First-principles data

r²SCAN+rVV10 gives the cubic spinel AgIn5S8(311) surface (space group F-43m, no. 216) a surface energy of 0.59 J m⁻².
r²SCAN+rVV10 gives the Mo5Cr11(010) surface (space group Pm, no. 6) a surface energy of 3.03 J m⁻².
r2SCAN gives the (001) surface of La2PtO4 (space group I4/mmm) a surface energy of 1.69 J m⁻².
r2SCAN predicts that the ScNbN2(10-10) surface (space group P63/mmc, no. 194) has a surface energy of 2.41 J m⁻².
PBEsol predicts that the (0001) surface of AgCd7 (space group P-6m2) has a surface energy of 0.46 J m⁻².
r²SCAN+rVV10 predicts that the K3AuSn4(100) surface (space group Pmmn, no. 59) has a surface energy of 0.35 J m⁻².
r2SCAN predicts that the Ge5Te6(11-1) surface (space group C2/m, no. 12) has a surface energy of 0.15 J m⁻².
PBEsol predicts that the Mo5Ge3(211) surface (space group I4/mcm, no. 140) has a surface energy of 2.12 J m⁻².
r2SCAN gives the (110) surface of SrCu4Ag (space group Cmmm) a surface energy of 1.09 J m⁻².
r2SCAN predicts that the (10-10) surface of Zr2InN (space group P63/mmc) has a surface energy of 1.47 J m⁻².
r²SCAN+rVV10 predicts that the (01-15) surface of TiW7 (space group R-3m) has a surface energy of 3.98 J m⁻².
r2SCAN predicts that the Pd2AgBi(211) surface (space group Fm-3m, no. 225) has a surface energy of 0.96 J m⁻².